Simulation summary

At the MACE-MPA-0 (machine-learned potential) level, C1 Ga1 Hf1 Nb1 (#186) shows a compression modulus of 149 GPa.
At the MACE-MPA-0 (machine-learned potential) level, Pd3AgCu2 (P-3m1) shows an E_f of -0.07 eV per atom.
At the hybrid DFT (HSE06) level, TaZnGaMg (I-4m2) (on the lattice of TaZnGaAl) shows a computed band-gap energy of 0.00 eV.
According to hybrid DFT (HSE06), La1 Nb2 Ru3 (#123) ((100)-plane biaxial strain: +2.4%) (remark: without LO-TO splitting) has a highest optical phonon frequency at Γ of 281 cm^-1.
At the BEEF-vdW level, Be1 Pb2 Sn3 Te6 (#12) (remark: doubtful: the gap is so narrow that the bands may be crossed or inverted) shows a computed band-gap energy of 0.09 eV.
At the DFT-PBEsol level, C1 Mo1 N1 Ta1 (#31) (remark: without LO-TO splitting) shows a highest optical phonon frequency at Γ of 716 cm^-1.
According to DFT (r2SCAN), Ag1 Sc1 Sn2 (#123) has a V/N of 21.6 A^3/atom.
At the DFT (r2SCAN) level, Pb2 S5 Se1 Zn4 (#160) shows an E_f of -0.74 eV per atom.
According to r2SCAN+D3(BJ), BaAlGaB2O7 (R3) has an average ε∞ of 2.483, an isotropically averaged refractive index n(λ → ∞) of 1.576 and an extraordinary minus ordinary refractive index of -0.064.
According to OFR2, Pd2 Ta5 (#139) has an E_f of -0.22 eV per atom.
According to DFT (r2SCAN), Ru2 Sc3 Si1 (#123) (at the lattice parameters of Sc3Ru2Ga) has a bulk resistivity at room temperature of 9.7 μΩ·cm.
At the DFT (r2SCAN) level, BaMgZnGa2 (I-4m2) (-1% uniaxial strain along [110]) shows a V/N of 23.6 A^3/atom.